DFT results

| Formula | Symmetry | Functional | Crystallographic density D$_x$ [g/cc] | Energy relative to competing phases [meV/atom] | Cohesive energy [eV per atom] |
|---|---|---|---|---|---|
| La4Se7S | P1 | r2SCAN meta-GGA | 6.08 | 4 | 5.07 |